{"formula": "an α-In2Se3-type monolayer of In2S2Se (S-In-Se-In-S from the bottom)", "case": "uniform polarization reversal at fixed lattice, starting with the fourfold metal below and sixfold above, s is the path length over all atoms", "xc": "r²SCAN+rVV10", "remark": "not checked against measurements", "central-anion displacement above the metal mid-height at s = 2.21 Å [angstrom]": 0.05, "central-anion displacement above the metal mid-height at s = 2.48 Å [angstrom]": 0.00}
{"formula": "alpha-quartz O2Si", "case": "N(O)-Li(i), charge -1, spin 1/2, about C1 symmetry, nucleus: O with 2 Si at 1.60 to 1.74 Å and 1 Li at 1.85 Å, 1.74 Å from the atom with the most spin", "xc": "hybrid DFT (HSE06)", "remark": "this charge is never the stable one", "p-orbital spin population in the atom's PAW sphere [electrons]": 0.060}